First-principles data

Within LDA, 2H-WSe2 in P63/mmc is found to have an electron effective mass of 0.44 m_0. Within r2SCAN, rhombohedral silver tantalum sulfide AgTaS3 in R3c is found to have an electron effective mass of 0.48 m_0. tetragonal lanthanum scandium aluminum oxide LaScAl2O6 in I-42m was studied in AM05, where its electron effective mass equals 1.32 m_0. Within rev-vdW-DF2, orthorhombic tin selenide SnSe in Cmcm (in the unit cell of PbSe) is found to have an electron effective mass of 0.11 m_0. rhombohedral Hf3SSe5 in R3 (biaxially strained by +1% in the (0001) plane) was studied in r2SCAN+D3(BJ), where its electron effective mass equals 0.55 m_0. rhombohedral lithium hafnium molybdenum oxide Li2HfMoO6 in R3 was studied in PBEsol (remark: doubtful), where its electron effective mass equals 1.31 m_0. Within PBE, tetragonal intermetallic FeGa3 in P42/mnm (biaxially strained by +3% in the (001) plane) (remark: doubtful) is found to have an electron effective mass of 1.27 m_0. orthorhombic lead silver zirconium telluride PbAg2ZrTe4 in Cmm2 was studied in PBE, where its electron effective mass equals 1.61 m_0.